Simulation summary

1. Mn3CrV4 (P4/mmm), Mo_Cr defect, 1 of 4 replaced: SevenNet-l3i5 (machine-learned potential) ΔE_sub 0.34 eV
2. WNb2HfN2 (P4mm), S_N defect (next to 4 Hf, 1 Nb and 1 W), 1 of 8 replaced: DFT-r2SCAN ΔE_sub 2.41 eV
3. Ir3Rh (C2/m): DFT-r2SCAN unit-cell edge length a 5.418 Å, lattice constant b 5.418 Å, lattice parameter c 8.134 Å
4. 4H-tin disulfide (P6_3mc), Cd_Sn defect, 1 of 18 replaced: r2SCAN+D3(BJ) ΔE_sub 2.21 eV
5. CdBe2Se3 (Fdd2), (010) facet, thickness t = 11.6 Å: HSEsol CBM depth below vacuum 3.01 eV
6. ordered TiPtS1.5Se2.5 (Pm), neutral V_S defect (site 1 of 3), cell size N_atoms = 24: GFN1-xTB (tight binding) DOS within ~0.4 eV of EF 1.049 states/eV per atom
7. Ba6Ni5O15 (R32), neutral Ba vacancy (8-fold site), 26-atom cell: SOGGA total spin moment per cell 2 μ_B, maximum local spin moment 0.995 μ_B
8. Cu2SrO3 (Cmmm), Lu_Sr defect, 1 of 6 replaced: DFT-r2SCAN unit-cell edge length a 3.943 Å, lattice constant b 11.41 Å, lattice parameter c 3.430 Å, ⟨d⟩ from the doped site to its 8 NNs 2.402 Å, relative change in volume per atom -2.499 %
9. CuAg6Au5 (Immm), (001) facet, thickness t = 18.1 Å: PET-OMat-S (machine-learned potential) γ_surf 0.82 J/m2
10. Al2GaIn3P6 (Pm), neutral V_P defect (site 5 of 6), 24-site supercell, all Δμ = 0 relative to the elemental phases: TM (remark: doubtful: it includes the strain energy of another functional's geometry) energy of formation 3.07 eV
11. Ni6Fe5Mn (C2/m): MEAM (force field) incompressibility 177 GPa
12. scandium(III) selenide (Sc2Se3) (Fddd), (010) facet, thickness t = 8.0 Å: DFT-HSE06 calculated Eg 1.78 eV [experiment: bulk Sc2Se3 (Fddd): band gap 2.13 eV]